DFT results

| Compound | System | Theory | Remark | log10 uptake selectivity (rate on H-terminated Si over rate on SiO₂) at 400 °C | log10 uptake selectivity (rate on H-terminated Si over rate on SiO₂) at 500 °C | log10 uptake selectivity (rate on H-terminated Si over rate on SiO₂) at 600 °C |
|---|---|---|---|---|---|---|
| (2×1)-reconstructed Si(100) with each dimer atom capped by a single H compared with amorphous SiO₂ bearing 4.1 OH/nm² | initial uptake of Si3H8 with no inhibitor, precursor at 10 Pa | transition-state theory on optB88-vdW//r2SCAN+rVV10 (no better than guessing on published processes) | r2SCAN+rVV10 missed its lab check on sticking probabilities; first steps on ideal surfaces, not a film's selectivity; one patch of a glass that a learned potential made; the slab has a lower form; this approach missed its lab check on selectivity | -5.6 | -4.7 | -4.3 |